Calculated properties

When an isolated neutral Mn–Ba atom pair (lowest electronic state found, relative to the separate atoms) is calculated with scalar-relativistic LDA (remark: not checked against measurements), the E_int at R = 0.7 Å is 647.4 eV, the E_int at R = 0.8 Å is 396.4 eV, the E_int at R = 0.9 Å is 240.9 eV, the E_int at R = 1 Å is 146.6 eV, the E_int at R = 1.1 Å is 91.46 eV and the E_int at R = 1.2 Å is 58.15 eV.
We ran r²SCAN ΔSCF on S on O's site next to a vacancy of Si in α-quartz SiO2 [P3221] (charge +2, atom: O with 3 Si at 1.77 to 1.82 Å, 1.8 Å from the defect) (remark: such values missed their lab check) and found that its core-hole screening component of the oxygen 1s XPS chemical shift vs. the defect-free crystal is -0.38 eV.
When an O vacancy near the interface of amorphous Al2O3 on β-Ga2O3(-201) (1.4 Å into the amorphous Al2O3 from interface 1, total charge 0, reaction: the O vacancy + H2 → 2 H on its cations) is calculated with DFT-HSE06 (remark: one path at one site in one model; not checked against measurements), the final-state energy on the reaction path, measured from the unreacted neutral site and isolated H₂ is -0.60 eV.
When an H atom (neighbours Ga at 1.63 Å (which has 3 O), Zn at 2.02 Å (4 O), In at 2.19 Å (5 O); nearest O at 2.54 and 2.63 Å) at an O vacancy holding one H (charge 0; as H on metal; the missing O was bonded to 2 In, 1 Ga and 1 Zn; nearest metals Ga at 1.8 Å, Zn at 1.8 Å, In at 2.3 Å, In at 3.5 Å and In at 3.6 Å) in amorphous InGaZnO₄ quenched at 270 K/ps is calculated with DFT-r2SCAN (remark: not checked against measurements; a learned potential made the glass; this form is never the stable one in HSE06), the A_iso(¹H) is 8.5 MHz, the principal hyperfine parameter Aii of ¹H (smallest in magnitude) is 7.3 MHz, the principal ¹H hyperfine coupling constant of intermediate magnitude is 7.8 MHz and the largest-magnitude principal value of the ¹H hyperfine tensor is 10.4 MHz.
When the loss of Cl⁻ from InCl₂(OSiH₃) on gas-phase electron attachment to leave neutral InCl(OSiH₃) is calculated with B2GP-PLYP-D3(BJ)//ωB97X-D3(BJ) (remark: not checked against measurements), the reaction threshold energy from thermochemistry at 0 K is 0.11 eV.
When the carbon-aluminum pair (C_O–Al_Hf) in ordered Hf₀.₅Zr₀.₅O₂ [Pc] (polar orthorhombic phase, Hf and Zr in alternate (001) planes, charge +3, on the O site with 2 Hf at 2.04 to 2.13 Å and 1 Zr at 2.17 Å) is calculated with DFT-r2SCAN, the net atomic charge from Bader analysis for one O atom 3.8 Å from the center of the defect is -1.36 e, the net atomic charge from Bader analysis for one O atom 3.9 Å from the center of the defect is -1.32 e, the net atomic charge from Bader analysis for one O atom 5.2 Å from the center of the defect is -1.33 e and the net atomic charge from Bader analysis for one Zr atom 6.0 Å from the center of the defect is 2.68 e.
When one CH4 molecule in OSG network (SiCOH) of composition Si₃₂C₁₆O₄₈H₃₂ whose bridging units are 25% CH₂ is calculated with r²SCAN on r²SCAN+rVV10 geometries (remark: not checked against measurements; the glass is a bond-switching model; in some cells one of the path's saddles is unconfirmed, so the barrier may be too low), the median of ETS − E_gas for permeation over 5 cells (TS: highest point of the easiest path through the glass, gas: free-gas reference state) is 1.10 eV and the median Ea for diffusion (highest transition state on the easiest route through the glass vs. the most stable site, n = 5 cells) is 1.15 eV.
When an ordered monolayer of the alcohol C8H18O (R-OH → RO* + H*, R = octyl, H* on a surface anion) on α-Al₂O₃ (surface orientation (0001), no adsorbates) (5.11 molecules per nm², 1 per cell) is calculated with optB88-vdW on rev-vdW-DF2 geometries (remark: not checked against measurements), the monolayer formation energy per molecule from the uncoated substrate and the vapor (negative values favorable) is -2.61 eV.
When the reaction O-H* + SiMe3(NHSiMe3) → O-SiMe3* + SiMe3(NH2) (SiMe3(NHSiMe3) = hexamethyldisilazane) on amorphous HfO2 with 6.7 OH per nm² (1.19 nm² cell) is calculated with r²SCAN+rVV10 (remark: not checked against measurements; one patch of a glass that a learned potential made), the E(adsorbed products) − E(separated reactants) is -1.60 eV, the ΔEr for non-interacting reactants going to non-interacting products is -0.65 eV and the energy required to desorb the gaseous product is 0.96 eV.
When a Zn atom (bonded to 4 O; 3.34 Å from the defect) at interstitial H (charge +1; as a hydroxyl; nearest metals Zn at 2.4 Å, Zn at 2.5 Å, Zn at 2.6 Å, Zn at 2.8 Å and Zn at 2.9 Å) in amorphous InGaZnO_x (In/Ga/Zn molar ratio 1/3/6) is calculated with LAK on r²SCAN geometries (remark: such values missed their lab check; a learned potential made the glass; includes a lasting rearrangement of the glass), the ⁶⁷Zn quadrupole coupling constant (C_Q) is -21.0 MHz.
We ran PBE0-D3(BJ) on the gas-phase reaction PH2(OiPr) → PH2 + OiPr (remark: not checked against measurements) and found that its DH_298 (bond dissociation enthalpy) is 318.0 kJ/mol and its ΔS of reaction at T = 298 K and p = 1 bar is 167 J/(mol K).
We ran DFT-HSE06 on a Si dangling bond backed by two Si and one Ge near the interface of the HfO₂/SiO₂ stack on Si₀.₇₅Ge₀.₂₅(001) strained to Si (0.5 Å into the Si0.75Ge0.25 from interface 1, the upper (001) face of Si0.75Ge0.25 against SiO2) (remark: one site in one model) and found that its net spin moment, q = -1 is 0.00 μ_B, its shortest interatomic distance from the Si atom to a bonded neighbor, Si, charge state -1 is 2.394 Å and its Q(Si) from IAO analysis, charge state -1 is -0.27 e.
When a bilayer of α-In2Se3-type Ga2S3 (fourfold side down) in AbBcA BaAcB stacking (sites lettered from the bottom, anions in capitals) is calculated with rev-vdW-DF2 (remark: not checked against measurements), the electrostatic potential of the top vacuum region relative to the bottom one is -2736.6 mV, the interlayer shear mode frequency in the rigid-layer approximation is 15.9 cm^-1 and the ω_LBM (rigid layers) is 29.1 cm^-1.
When the etch step (*Si)GeCl3 + Cl(g) → *Si• + GeCl4(g) (Cl• breaking the last Ge-Si back bond, from the Ge side) on Si(111) with one H on each top Si atom (1.15 nm² cell) is calculated with HSE06-D3(BJ)//r²SCAN+rVV10 with a CCSD(T) cluster correction (remark: not checked against measurements; without the halogen atom's spin-orbit coupling), the adsorption energy of the reactant in the initial state, negative when bound is -0.08 eV and the energy change of reaction, separated reactants to products after desorption is -0.63 eV.
We ran PBE0-D3(BJ)/SMD//B3LYP-D4 on the solution-phase process HF + [BF(OH)₃]⁻ → H₂O + [BF₂(OH)₂]⁻ (solvent: water) (undissociated molecules at 1 mol/L in pure water, no explicit solvent) (remark: ωB97M-V favors borates' fluorination far too much, to judge by measurements; the continuum hydrates HF too weakly) and found that its Gibbs free energy change for the reaction at 25 °C is -53.8 kJ/mol.
When the reaction Zr-O + H2 → Zr-H + H-O of one molecule with one Zr-O bond in non-crystalline ZrO₂ (at one 2.07 Å bond picked for a low transition state, with the attacked Zr bonded to 6 O, and the leaving O to 3 Zr at angles of 126° and 129° to the bond) is calculated with PBE0-D3(BJ) on r²SCAN+rVV10 geometries (remark: a learned potential made the glass; the attacked bond doesn't fully break; a higher saddle may lie on the way), the calculated Γ-point band gap of the cell at the transition state is 5.64 eV.
We ran optB88-vdW//rev-vdW-DF2 on the dissociation of Mo(NH)F₃* into MoF₃* and NH* on Mo/N-terminated β-Mo₂N(001) (remark: the same calculation in rev-vdW-DF2 missed its lab check) and found that its intrinsic activation energy of the surface step, from the adsorbed reactant is 1.59 eV.
We ran r²SCAN+rVV10 on m-Hf₀.₅Zr₀.₅O₂ (space group P21/c) with substitutional Y at 3.12% and Ga at 3.12% of cation sites plus charge-compensating vacancies at 1.56% of O sites (stress-free, one quasi-random Hf15Zr15YGaO63 cell) (remark: not checked against measurements) and found that its isotropic aggregate bulk modulus, (KV + KR)/2 is 174 GPa and its shear modulus (Voigt–Reuss–Hill average) is 90 GPa.
We ran ωB97M-V/SMD//B3LYP-D4 with 12 explicit outer waters on the aqueous equilibrium [Co(H2O)6]²⁺ + C4H4O4²⁻ ⇌ [Co(C4H4O4)(H2O)5] + H2O (ligand, in any protonation state: succinate) (remark: this method missed its lab check; the method's mean absolute error on like measurements is 1.8 log units) and found that its log₁₀ K_bind (25 °C) is 6.5 and its standard Gibbs free energy of reaction at 25 °C is -37.0 kJ/mol.
When an O atom (bonded to 3 In and 1 Ga; 3.29 Å from the defect) at an O vacancy holding two H (charge +2; as one H on metal and a hydroxyl; the missing O was bonded to 3 In and 1 Zn; nearest metals Zn at 1.8 Å, In at 2.1 Å, In at 2.4 Å, In at 2.4 Å and Ga at 3.8 Å) in amorphous InGaZnO_x (In/Ga/Zn molar ratio 2/1/1) is calculated with LAK on r²SCAN geometries (remark: such values missed their lab check; a learned potential made the glass), the C_Q (e²qQ/h) of ¹⁷O is -3.30 MHz.
We ran r²SCAN ΔSCF on an N atom (bonded to 4 Ti at 1.98 to 2.19 Å and 1 La at 2.50 Å; bonded to the added La; in the electrode's outer plane) at La on Ti's site (0.5 Å outside the electrode's outer plane) in a stack of monoclinic HfO2(010) between TiN(001) electrodes with 3.7 more O per nm² (remark: atoms' shifts narrowly missed their lab check; one small model of the interface) and found that its N 1s core-level binding energy referenced to EF and calibrated against one experimental peak is 396.14 eV and its N 1s XPS chemical shift from the mean line of the electrode interior in the defect-free stack is -1.02 eV.
We ran PBE0-D3(BJ) on r²SCAN+rVV10 geometries on the reaction Si-N + HBr → Si-Br + H-N of one molecule with one Si-N bond in amorphous Si2N2O (at one 1.75 Å bond picked as typical, with the attacked Si bonded to 2 O and 2 N, and the leaving N to 3 Si at angles of 131° and 132° to the bond) (remark: not checked against measurements; a learned potential made the glass) and found that its energy of the molecular precursor state relative to the gas-phase molecule plus the empty glass is 1.25 eV.
We ran r²SCAN+rVV10 on tetrakis(dimethylamido)hafnium adsorbed on a full inhibitor layer of acetic acid (bound by AcOH + OH* → C2H3O2* + H2O; 3.9 per nm²), less one molecule per cell, on a-Ta₂O₅ slab with 4.7 surface OH per nm² (1.27 nm² cell) (remark: one patch of a glass that a learned potential made; the slab has a lower form) and found that its shortest distance from the molecule's Hf to an inhibitor's O is 2.25 Å, its vertical distance of the precursor's Hf above the undisturbed layer's highest heavy atom is -0.6 Å and its adsorbate net charge from Bader analysis is 0.04 e.
When germanium on a lattice site in diamond (C) (neutral, 1e20 defects/cm³) is calculated with r²SCAN + T-matrix and Boltzmann transport (remark: this method missed its lab check), the κph at room temperature for a 20 nm phonon-boundary scattering length is 62.9 W/(m K), the κph at room temperature for a 100 nm phonon-boundary scattering length is 169 W/(m K) and the κph at room temperature for a 1000 nm phonon-boundary scattering length is 319 W/(m K).